Simulation summary

Formula; System; Functional; Remark; Mean initial-state O 1s binding-energy shift (relative to the same atoms without the defect) [eV]
amorphous form of InGaZnO4; "9 non-hydroxyl O atoms (those within 4 Å of the defect) at interstitial H (charge -1; as a hydroxyl; nearest metals Zn at 2.4 Å, Ga at 2.6 Å, In at 2.6 Å, In at 2.9 Å and Zn at 3.2 Å)"; DFT (r2SCAN); "not checked against measurements; a learned potential made the glass; it may ionize in a larger cell; metals trap two of the electrons, and in HSE06 such forms are almost never as stable as charge +1; includes a lasting rearrangement of the glass; without the cell's charged background, about 0.2 eV higher per unit of positive charge"; -0.14